Relaxed structures from a DFT study of interstitial O near the interface of amorphous HfO2 on monolayer WS2

They can include metastable forms and reference structures, such as a clean host or a free molecule. Learned potentials proposed many of the starting structures, and made any amorphous part.

A periodic cell (H8Hf46O97S32W16), relaxed in HSE06+D3(BJ):
199
Lattice="12.6808 0 0 0 10.9819 0 0 0 19.6542" pbc="T T T"
S 1.303 1.392 1.536
S 4.46 1.396 1.539
S 7.63 1.394 1.522
S 10.82 1.399 1.547
S 6.045 4.135 1.528
S 9.235 4.125 1.53
S 12.407 4.126 1.529
S 1.31 6.878 1.518
S 4.455 6.896 1.549
S 7.631 6.883 1.513
S 10.818 6.87 1.502
S 2.897 9.642 1.526
S 6.047 9.64 1.548
S 9.227 9.649 1.534
S 12.413 9.64 1.5
S 2.881 4.132 1.552
W 10.831 8.707 3.043
W 2.88 0.48 3.093
W 6.05 0.483 3.089
W 9.217 0.488 3.077
W 12.403 0.467 3.081
W 1.299 3.216 3.099
W 4.47 3.223 3.092
W 7.637 3.225 3.07
W 10.819 3.231 3.091
W 2.885 5.968 3.089
W 6.054 5.97 3.074
W 9.222 5.969 3.057
W 12.404 5.966 3.066
W 1.307 8.711 3.06
W 4.469 8.72 3.092
W 7.633 8.709 3.068
S 1.286 1.379 4.638
S 4.467 1.394 4.645
S 7.633 1.403 4.632
S 10.799 1.387 4.63
S 2.892 4.141 4.647
S 6.062 4.146 4.627
S 9.22 4.15 4.624
S 12.4 4.156 4.636
S 1.301 6.888 4.625
S 4.476 6.884 4.635
S 7.644 6.885 4.616
S 10.804 6.883 4.594
S 2.876 9.623 4.634
S 6.063 9.629 4.641
S 9.238 9.605 4.58
S 12.407 9.604 4.599
H 9.039 10.109 6.7
H 11.288 7.426 6.954
O 2.464 2.054 7.238
H 8.994 3.412 7.15
O 12.021 2.583 7.346
O 11.853 10.668 7.265
H 6.28 5.432 7.437
O 12.149 7.522 7.369
O 9.117 10.789 7.373
O 6.731 6.283 7.544
Hf 10.689 1.206 7.573
O 1.577 4.78 7.64
O 3.61 6.618 7.659
O 5.306 3.895 7.819
O 4.285 9.8 7.823
O 8.926 2.821 7.913
O 1.887 9.787 7.955
Hf 3.071 0.533 8.319
O 5.154 1.101 8.252
Hf 1.008 2.871 8.344
Hf 3.57 4.731 8.315
O 11.001 5.028 8.357
Hf 12.634 9.306 8.396
O 7.554 8.969 8.501
Hf 0.098 5.843 8.605
Hf 3.241 8.23 8.639
Hf 6.568 2.608 8.671
Hf 5.968 10.216 8.817
O 1.288 7.544 9.105
O 7.468 0.681 9.266
O 1.009 1.134 9.298
Hf 7.189 7.031 9.258
O 9.097 6.437 9.45
O 10.684 8.84 9.414
Hf 9.083 10.052 9.432
O 10.433 0.72 9.467
O 2.941 3.21 9.611
O 7.478 4.396 9.576
Hf 9.61 4.416 9.618
O 5.282 8.04 9.556
O 0.526 4.261 9.896
O 3.687 5.54 10.204
O 3.116 0.186 10.315
O 0.395 9.742 10.341
O 5.929 2.554 10.535
O 12.21 6.563 10.496
O 11.08 3.194 10.614
O 5.745 10.522 10.74
O 3.087 8.348 10.776
O 8.449 8.54 10.877
O 8.52 2.642 11.041
Hf 10.213 7.354 10.955
O 6.496 6.213 11.099
Hf 1.134 0.545 11.191
Hf 0.86 8.012 11.201
Hf 4.627 6.959 11.309
O 8.833 10.931 11.344
Hf 7.039 1.049 11.424
Hf 10.267 1.573 11.354
O 10.256 5.351 11.384
Hf 2.98 3.957 11.499
Hf 6.872 4.152 11.582
Hf 12.197 4.672 11.659
Hf 3.997 10.148 11.821
O 1.524 5.343 12.007
O 1.778 2.294 12.121
O 11.631 8.287 12.148
O 12.016 0.768 12.214
O 4.923 4.241 12.322
O 2.009 10.195 12.45
O 5.201 8.586 12.492
O 4.635 1.098 12.638
Hf 8.266 9.296 12.782
O 9.284 7.401 13.011
O 1.538 7.854 13.037
O 6.921 2.414 13.075
O 8.21 4.683 13.07
O 7.013 10.814 13.134
O 3.78 6.519 13.157
O 9.815 1.7 13.338
O 12.295 3.58 13.393
O 4.21 0.119 13.645
O 9.942 9.843 13.56
O 2.815 3.994 13.716
O 12.193 6.151 13.667
Hf 1.808 6.056 14
Hf 11.06 7.942 14.078
Hf 11.197 0.362 14.164
Hf 1.317 2.598 14.161
O 6.042 5.965 14.224
Hf 8.559 3.03 14.32
Hf 8.072 6.295 14.429
Hf 5.042 7.748 14.351
O 7.198 8.316 14.406
Hf 1.614 9.432 14.393
Hf 5.949 0.924 14.452
Hf 4.661 4.478 14.469
O 12.259 9.576 14.552
O 1.649 0.52 14.67
O 3.55 9.033 14.904
O 4.817 2.503 15.146
Hf 11.582 4.783 15.198
O 10.016 6.182 15.157
O 0.958 4.548 15.333
O 12.441 1.777 15.376
O 1.343 7.522 15.379
O 10.197 3.284 15.499
O 7.821 4.537 15.541
O 3.449 5.828 15.493
O 7.542 1.764 15.564
O 5.777 10.318 15.721
O 10.204 0.533 15.842
O 9.967 8.707 15.909
O 2.277 2.57 16.115
O 5.27 7.805 16.382
O 12.002 6.514 16.462
O 7.871 6.945 16.506
O 5.301 4.51 16.618
Hf 7.082 8.916 16.61
Hf 1.294 0.708 16.728
O 1.658 9.659 16.659
Hf 3.915 9.493 16.875
Hf 11.241 2.088 17.068
Hf 4.248 2.438 17.11
Hf 10.198 7.11 17.141
O 11.857 4.073 17.184
O 8.107 10.513 17.24
O 3.354 0.521 17.312
Hf 1.248 3.967 17.304
Hf 0.851 7.712 17.259
O 12.088 0.128 17.441
Hf 7.215 5.078 17.357
Hf 10.284 10.177 17.382
Hf 7.76 1.549 17.543
Hf 3.817 5.971 17.465
O 3.079 7.899 17.822
O 1.659 5.904 17.865
O 5.814 1.577 17.951
O 0.578 2.203 18.032
O 11.653 8.452 17.951
O 3.268 3.976 18.058
O 9.759 1.288 18.221
O 7.83 3.437 18.16
O 5.667 9.412 18.183
O 9.185 5.652 18.25
O 9.036 8.504 18.31
O 5.676 6.085 18.546
H 9.553 4.861 18.649
H 5.855 10.271 18.577
H 5.835 6.891 19.043
H 8.94 8.373 19.253

A periodic cell (H8Hf46O97S32W16, charge -1, net moment 1 μB), relaxed in HSE06+D3(BJ):
199
Lattice="12.6808 0 0 0 10.9819 0 0 0 19.6542" pbc="T T T"
S 1.377 1.447 1.544
S 7.7 1.446 1.529
S 4.532 1.45 1.547
S 6.117 4.186 1.533
S 9.308 4.173 1.533
S 12.479 4.178 1.537
S 1.384 6.931 1.528
S 7.701 6.936 1.514
S 10.891 6.922 1.504
S 2.968 9.696 1.535
S 9.302 9.705 1.535
S 12.488 9.692 1.505
S 10.892 1.451 1.55
S 2.955 4.189 1.56
S 4.526 6.954 1.556
S 6.119 9.697 1.554
W 10.903 8.76 3.045
W 2.953 0.535 3.102
W 6.122 0.538 3.098
W 9.29 0.54 3.082
W 12.476 0.52 3.087
W 1.372 3.271 3.107
W 4.543 3.277 3.1
W 7.709 3.278 3.075
W 10.891 3.281 3.098
W 2.96 6.024 3.1
W 6.126 6.025 3.076
W 9.293 6.021 3.056
W 12.475 6.018 3.072
W 1.379 8.765 3.07
W 4.542 8.775 3.099
W 7.707 8.763 3.07
S 1.358 1.434 4.647
S 10.872 1.435 4.638
S 7.706 1.457 4.638
S 6.136 4.202 4.632
S 9.291 4.204 4.627
S 12.47 4.207 4.645
S 1.372 6.94 4.635
S 4.556 6.94 4.64
S 7.717 6.938 4.618
S 10.871 6.934 4.593
S 2.948 9.678 4.644
S 6.138 9.681 4.647
S 9.312 9.656 4.583
S 12.477 9.657 4.607
S 4.539 1.449 4.655
S 2.965 4.194 4.656
H 9.049 10.13 6.719
H 11.211 7.407 7.025
H 9.048 3.354 7.112
O 2.511 1.969 7.319
O 12.114 7.483 7.343
O 11.885 10.603 7.326
O 12.104 2.533 7.369
H 6.286 5.411 7.415
O 3.586 6.584 7.376
O 9.132 10.82 7.379
O 6.701 6.279 7.525
Hf 10.757 1.162 7.621
O 1.6 4.689 7.617
O 5.298 3.854 7.749
O 4.271 9.692 7.837
O 8.97 2.792 7.894
O 1.893 9.658 8.01
O 10.947 4.993 8.204
Hf 3.045 0.388 8.343
O 5.116 1.035 8.259
Hf 3.577 4.771 8.251
Hf 1.059 2.806 8.409
Hf 0.068 5.769 8.503
O 7.564 8.964 8.459
Hf 12.647 9.2 8.451
Hf 6.511 2.576 8.641
Hf 3.301 8.021 8.646
Hf 5.942 10.145 8.824
O 1.327 7.393 9.067
Hf 7.165 7.031 9.245
O 7.414 0.688 9.27
O 0.994 1.05 9.327
O 9.08 6.432 9.401
O 10.636 8.846 9.41
Hf 9.046 10.06 9.44
O 10.425 0.688 9.5
O 7.472 4.359 9.522
Hf 9.602 4.416 9.511
O 5.326 8.064 9.551
O 3.07 3.283 9.737
O 0.46 4.225 9.834
O 3.729 5.911 9.855
O 12.073 6.557 10.294
O 3.132 0.262 10.365
O 0.405 9.567 10.384
O 5.788 2.624 10.507
O 10.993 3.168 10.529
O 5.732 10.47 10.741
O 3.086 8.33 10.827
Hf 10.184 7.343 10.919
O 8.412 8.535 10.862
O 8.419 2.62 11.039
O 6.499 6.2 11.084
Hf 1.033 0.367 11.206
Hf 0.916 7.734 11.215
O 10.223 5.327 11.342
Hf 4.575 6.883 11.338
O 8.757 10.943 11.347
Hf 6.92 1.053 11.43
Hf 10.186 1.586 11.352
Hf 3.655 2.865 11.585
Hf 6.948 4.178 11.562
Hf 12.182 4.681 11.563
O 1.257 5.74 11.936
Hf 4.001 10.17 11.886
O 11.64 8.141 12.141
O 11.946 0.741 12.188
O 1.856 2.034 12.177
O 5.014 4.28 12.312
O 4.729 1.246 12.367
O 5.201 8.556 12.482
O 2.028 10.207 12.499
Hf 8.226 9.303 12.762
O 9.235 7.403 13.013
O 6.902 2.422 13.077
O 8.211 4.694 13.092
O 1.532 7.92 13.092
O 6.963 10.815 13.134
O 3.774 6.496 13.219
O 9.797 1.731 13.344
O 12.36 3.595 13.271
O 2.836 3.908 13.508
O 9.918 9.847 13.516
O 12.153 6.196 13.82
O 4.157 10.828 13.843
Hf 1.722 6.072 13.937
Hf 1.31 2.595 14.114
Hf 11.019 7.946 14.06
Hf 11.168 0.367 14.159
Hf 8.507 3.016 14.338
O 6.023 5.99 14.258
Hf 5.052 7.785 14.349
Hf 5.825 0.902 14.4
Hf 4.599 4.531 14.437
Hf 8.055 6.304 14.45
O 7.191 8.336 14.43
Hf 1.592 9.444 14.425
O 12.226 9.58 14.534
O 1.604 0.515 14.698
O 3.498 8.93 14.982
O 4.77 2.529 15.095
Hf 11.555 4.801 15.249
O 9.988 6.209 15.197
O 12.397 1.803 15.335
O 0.936 4.518 15.289
O 1.28 7.502 15.411
O 10.166 3.299 15.504
O 3.335 5.723 15.513
O 7.471 1.748 15.551
O 7.803 4.543 15.555
O 5.755 10.309 15.743
O 10.159 0.533 15.83
O 9.929 8.724 15.924
O 2.272 2.57 16.084
O 5.256 7.786 16.405
O 7.844 6.95 16.533
O 5.277 4.508 16.607
O 11.965 6.446 16.595
Hf 7.06 8.92 16.619
Hf 1.29 0.71 16.73
O 1.638 9.656 16.7
Hf 3.894 9.475 16.911
Hf 11.223 2.08 17.047
Hf 4.235 2.449 17.076
O 11.856 4.04 17.194
Hf 10.164 7.125 17.165
O 3.343 0.523 17.307
Hf 1.246 3.958 17.273
Hf 0.829 7.693 17.28
O 8.079 10.514 17.275
O 12.064 0.141 17.417
Hf 7.185 5.076 17.363
Hf 10.26 10.184 17.385
Hf 7.728 1.549 17.517
Hf 3.787 5.95 17.454
O 5.788 1.586 17.945
O 1.652 5.879 17.885
O 3.058 7.881 17.852
O 11.626 8.485 17.948
O 0.59 2.199 18.023
O 3.255 3.95 18.061
O 9.738 1.299 18.209
O 7.8 3.435 18.165
O 5.647 9.4 18.212
O 9.159 5.653 18.267
O 9.017 8.511 18.343
H 9.531 4.853 18.644
O 5.642 6.066 18.563
H 5.84 10.264 18.594
H 5.793 6.904 19.007
H 8.913 8.37 19.284

A periodic cell (H8Hf46O97S32W16, charge -1, net moment 1 μB), relaxed in HSE06+D3(BJ):
199
Lattice="12.6808 0 0 0 10.9819 0 0 0 19.6542" pbc="T T T"
S 1.353 1.429 1.53
S 4.508 1.433 1.532
S 7.681 1.43 1.518
S 10.871 1.435 1.542
S 2.932 4.17 1.543
S 6.095 4.168 1.526
S 9.285 4.157 1.527
S 12.454 4.163 1.527
S 1.358 6.915 1.52
S 7.681 6.918 1.509
S 10.868 6.905 1.498
S 2.943 9.678 1.524
S 6.093 9.673 1.528
S 9.28 9.687 1.525
S 12.465 9.675 1.498
S 4.496 6.94 1.556
W 10.88 8.743 3.038
W 2.93 0.518 3.087
W 6.099 0.517 3.078
W 9.268 0.524 3.072
W 12.455 0.504 3.079
W 1.35 3.254 3.094
W 4.52 3.259 3.087
W 7.686 3.26 3.068
W 10.869 3.264 3.09
W 2.933 6.003 3.091
W 6.102 6.007 3.072
W 9.271 6.004 3.052
W 12.452 6.002 3.065
W 1.356 8.748 3.063
W 7.681 8.747 3.059
W 4.519 8.762 3.09
S 1.339 1.419 4.637
S 4.518 1.429 4.638
S 7.68 1.435 4.627
S 10.852 1.418 4.631
S 2.941 4.174 4.644
S 6.11 4.182 4.625
S 9.269 4.186 4.62
S 12.45 4.189 4.636
S 1.349 6.922 4.627
S 4.529 6.924 4.63
S 7.693 6.923 4.611
S 10.849 6.919 4.589
S 9.285 9.639 4.573
S 12.453 9.642 4.6
S 2.926 9.664 4.634
S 6.114 9.667 4.634
H 9.071 10.144 6.696
H 11.253 7.416 6.992
H 9.218 3.367 7.11
O 12.145 7.484 7.34
O 11.93 10.595 7.34
O 2.528 1.972 7.351
O 12.156 2.527 7.37
O 3.602 6.574 7.394
O 9.18 10.821 7.367
H 6.278 5.411 7.456
Hf 10.796 1.169 7.621
O 1.621 4.677 7.641
O 6.687 6.28 7.572
O 5.266 3.848 7.777
O 4.288 9.671 7.83
O 9.123 2.793 7.882
O 1.905 9.63 8.017
O 10.954 4.993 8.206
Hf 3.038 0.355 8.316
O 5.092 1.02 8.259
Hf 3.575 4.78 8.307
Hf 1.077 2.8 8.448
O 7.575 8.992 8.428
Hf 0.073 5.76 8.501
Hf 12.658 9.19 8.471
Hf 6.442 2.55 8.684
Hf 3.328 8 8.673
Hf 5.949 10.154 8.825
O 1.346 7.373 9.082
O 7.432 0.706 9.243
Hf 7.177 7.091 9.255
O 1.014 1.04 9.365
O 9.057 6.392 9.412
O 10.651 8.831 9.405
Hf 9.077 10.061 9.414
O 10.46 0.679 9.496
O 7.465 4.253 9.523
Hf 9.61 4.385 9.506
O 5.348 8.117 9.59
O 3.094 3.312 9.836
O 0.472 4.229 9.843
O 3.748 5.975 9.873
O 3.161 0.224 10.336
O 12.068 6.543 10.285
O 0.451 9.553 10.417
O 11.02 3.154 10.518
O 5.746 2.548 10.578
O 5.748 10.545 10.741
O 8.404 8.537 10.834
Hf 10.176 7.32 10.918
O 3.108 8.328 10.863
O 8.452 2.603 11.071
O 6.528 6.2 11.058
Hf 1.056 0.352 11.237
Hf 0.91 7.689 11.21
O 10.236 5.304 11.34
O 8.803 10.931 11.318
Hf 7.012 1.05 11.443
Hf 10.228 1.575 11.353
Hf 4.609 6.849 11.408
Hf 6.931 4.174 11.557
Hf 12.19 4.668 11.574
Hf 3.675 2.832 11.667
Hf 4.006 10.126 11.799
O 1.27 5.727 11.944
O 11.636 8.126 12.122
O 11.965 0.718 12.201
O 1.83 2.038 12.166
O 4.984 4.37 12.255
O 5.252 8.611 12.478
O 2.16 10.283 12.574
O 4.548 1.041 12.664
Hf 8.224 9.311 12.754
O 6.835 2.47 13.044
O 9.25 7.391 12.968
O 8.22 4.684 13.058
O 1.49 7.952 13.078
O 7.011 10.875 13.122
O 9.789 1.72 13.339
O 12.334 3.577 13.277
O 3.756 6.574 13.265
O 2.872 3.856 13.513
O 9.915 9.838 13.505
O 12.165 6.19 13.807
Hf 1.725 6.098 13.95
Hf 11.02 7.939 14.042
Hf 1.307 2.573 14.122
O 6.043 6.091 14.137
Hf 11.156 0.364 14.173
Hf 8.497 3.024 14.319
Hf 5.781 1.02 14.402
Hf 8.071 6.293 14.41
Hf 5.117 7.916 14.381
O 7.292 8.317 14.424
Hf 1.573 9.442 14.437
Hf 4.61 4.645 14.472
O 12.201 9.578 14.533
O 1.573 0.498 14.713
O 3.517 9.048 14.902
O 4.866 2.738 15.162
Hf 11.56 4.787 15.227
O 10.004 6.219 15.176
O 5.985 10.053 15.242
O 12.358 1.792 15.342
O 0.945 4.48 15.266
O 1.286 7.505 15.41
O 7.438 1.76 15.52
O 10.14 3.303 15.497
O 7.81 4.555 15.524
O 3.249 5.724 15.519
O 4.439 0.359 15.79
O 10.134 0.542 15.833
O 9.934 8.731 15.923
O 2.234 2.462 16.074
O 5.237 7.861 16.431
O 5.364 4.891 16.483
O 7.866 6.953 16.517
O 11.975 6.45 16.567
Hf 7.093 8.882 16.651
O 1.583 9.641 16.664
Hf 1.196 0.689 16.785
Hf 3.772 9.545 16.908
Hf 11.191 2.114 17.046
Hf 4.149 2.104 17.058
Hf 1.288 3.932 17.247
O 11.858 4.06 17.156
Hf 10.181 7.128 17.152
O 8.055 10.54 17.204
Hf 0.829 7.655 17.289
Hf 7.186 5.131 17.351
Hf 3.818 5.942 17.443
Hf 10.214 10.193 17.374
O 12.004 0.147 17.462
Hf 7.725 1.581 17.503
O 3.024 0.501 17.774
O 3.01 7.878 17.829
O 3.343 3.881 17.899
O 1.647 5.833 17.902
O 5.803 1.485 18.003
O 0.517 2.231 18.026
O 11.603 8.462 17.968
O 5.594 9.7 18.008
O 7.743 3.453 18.14
O 9.695 1.327 18.209
O 9.183 5.675 18.28
O 8.936 8.524 18.302
H 5.747 10.633 18.257
O 5.66 6.051 18.605
H 9.556 4.881 18.666
H 8.825 8.385 19.242
H 5.778 6.659 19.334

A periodic cell (H8Hf46O97S32W16, charge -2), relaxed in HSE06+D3(BJ):
199
Lattice="12.6808 0 0 0 10.9819 0 0 0 19.6542" pbc="T T T"
S 1.506 1.526 1.531
S 4.655 1.531 1.55
S 7.814 1.525 1.525
S 11.01 1.526 1.528
S 9.425 4.247 1.523
S 6.236 4.267 1.535
S 12.602 4.254 1.524
S 1.509 7.006 1.522
S 7.815 7.01 1.512
S 11.012 6.994 1.488
S 3.095 9.773 1.533
S 9.422 9.78 1.512
S 12.614 9.766 1.487
S 3.083 4.271 1.559
S 4.65 7.034 1.559
S 6.239 9.783 1.562
W 9.415 6.097 3.045
W 11.025 8.837 3.025
W 3.074 0.614 3.098
W 6.244 0.621 3.102
W 9.412 0.616 3.066
W 12.597 0.598 3.067
W 1.494 3.349 3.097
W 4.665 3.356 3.103
W 7.831 3.355 3.072
W 11.013 3.354 3.082
W 3.082 6.104 3.102
W 6.245 6.104 3.08
W 12.596 6.093 3.061
W 1.5 8.842 3.06
W 7.834 8.841 3.063
W 4.663 8.852 3.103
S 1.473 1.512 4.636
S 7.837 1.534 4.636
S 10.997 1.507 4.622
S 6.26 4.279 4.633
S 9.419 4.281 4.615
S 12.588 4.28 4.634
S 1.486 7.019 4.629
S 4.676 7.019 4.647
S 7.844 7.016 4.614
S 10.992 7.014 4.576
S 9.442 9.734 4.568
S 12.595 9.737 4.591
S 3.063 9.756 4.64
S 6.265 9.759 4.646
S 4.656 1.529 4.659
S 3.08 4.271 4.655
H 9.138 10.178 6.71
H 9.508 3.39 7.076
H 11.234 7.361 7.058
O 2.517 1.918 7.348
O 3.566 6.567 7.314
O 12.145 7.456 7.344
O 11.932 10.552 7.328
O 12.214 2.519 7.388
H 6.312 5.379 7.423
O 9.198 10.868 7.371
O 6.705 6.257 7.527
O 1.613 4.651 7.628
Hf 10.859 1.167 7.673
O 5.267 3.83 7.679
O 9.309 2.798 7.813
O 4.261 9.654 7.796
O 1.883 9.57 8.013
O 10.966 5.018 8.147
Hf 3.582 4.764 8.216
Hf 3.006 0.296 8.336
O 5.045 0.991 8.276
O 7.571 9.018 8.38
Hf 1.128 2.776 8.496
Hf 0.091 5.737 8.511
Hf 12.642 9.156 8.477
Hf 6.398 2.525 8.647
Hf 3.34 7.948 8.661
Hf 5.922 10.132 8.811
O 1.354 7.329 9.098
O 7.398 0.724 9.22
Hf 7.156 7.11 9.206
O 0.986 0.999 9.374
O 7.538 4.141 9.438
Hf 9.626 4.393 9.441
O 9.04 6.39 9.364
O 10.615 8.823 9.389
Hf 9.046 10.076 9.411
O 10.467 0.651 9.53
O 5.336 8.114 9.472
O 3.065 3.276 9.76
O 3.779 5.94 9.768
O 0.444 4.216 9.863
O 3.129 0.125 10.337
O 12.05 6.543 10.285
O 0.423 9.51 10.423
O 5.726 2.622 10.515
O 10.968 3.145 10.519
O 8.374 8.519 10.797
O 5.8 10.451 10.762
O 6.522 6.094 10.922
Hf 10.141 7.319 10.891
O 3.102 8.187 10.907
O 8.402 2.569 11.128
Hf 0.912 7.667 11.219
Hf 1.071 0.3 11.257
O 10.189 5.305 11.313
O 8.73 10.924 11.307
Hf 10.182 1.561 11.367
Hf 6.902 1.079 11.469
Hf 6.955 4.154 11.514
Hf 4.587 6.623 11.457
Hf 3.659 2.834 11.63
Hf 12.139 4.659 11.586
Hf 4.062 9.954 11.79
O 1.235 5.702 11.973
O 11.572 8.104 12.131
O 11.941 0.693 12.211
O 1.835 2.007 12.172
O 4.936 4.455 12.204
O 5.423 8.266 12.262
O 4.654 1.206 12.404
O 2.132 10.198 12.564
Hf 8.143 9.301 12.719
O 6.76 2.525 13.04
O 9.139 7.401 12.986
O 8.156 4.71 13.07
O 1.421 7.921 13.118
O 12.32 3.524 13.242
O 7.09 10.951 13.205
O 9.743 1.709 13.349
O 3.67 6.555 13.33
O 2.846 3.853 13.511
O 9.857 9.807 13.484
O 4.638 10.077 13.677
O 12.061 6.145 13.791
Hf 1.643 6.077 13.983
Hf 10.946 7.938 14.033
Hf 1.278 2.564 14.114
Hf 11.085 0.335 14.157
O 5.935 6.101 14.208
Hf 5.619 0.765 14.338
Hf 8.391 2.987 14.306
Hf 4.976 8.051 14.293
Hf 7.948 6.32 14.417
Hf 4.558 4.598 14.468
O 7.152 8.444 14.466
Hf 1.542 9.429 14.453
O 12.17 9.575 14.533
O 1.675 0.488 14.739
O 4.68 2.466 15.085
O 9.905 6.216 15.177
O 3.311 8.803 15.192
O 12.357 1.708 15.325
O 0.835 4.475 15.266
Hf 11.453 4.79 15.252
O 1.125 7.475 15.438
O 7.349 1.718 15.495
O 10.078 3.279 15.478
O 7.694 4.54 15.505
O 3.179 5.609 15.561
O 10.076 0.508 15.832
O 9.868 8.728 15.929
O 5.597 10.368 15.932
O 2.185 2.55 16.095
O 5.211 7.788 16.359
O 7.78 6.935 16.514
O 5.202 4.508 16.568
O 11.861 6.397 16.628
Hf 6.99 8.897 16.633
Hf 1.209 0.679 16.762
O 1.515 9.628 16.798
Hf 11.13 2.049 17.027
Hf 3.828 9.441 17.006
Hf 4.153 2.409 17.058
Hf 10.067 7.113 17.148
O 11.774 3.997 17.175
Hf 1.166 3.934 17.263
Hf 7.104 5.07 17.329
Hf 0.727 7.668 17.315
O 7.999 10.505 17.299
O 3.245 0.507 17.372
Hf 10.166 10.172 17.4
O 11.962 0.129 17.453
Hf 7.617 1.534 17.454
Hf 3.692 5.911 17.466
O 1.548 5.843 17.911
O 2.989 7.822 17.921
O 5.711 1.63 17.974
O 0.514 2.181 18.034
O 11.526 8.454 17.973
O 7.741 3.429 18.104
O 3.187 3.923 18.064
O 9.641 1.31 18.191
O 9.07 5.645 18.267
O 8.902 8.488 18.339
O 5.622 9.184 18.309
O 5.571 6.071 18.543
H 9.434 4.826 18.61
H 5.702 6.98 18.838
H 5.866 9.945 18.841
H 8.761 8.284 19.263
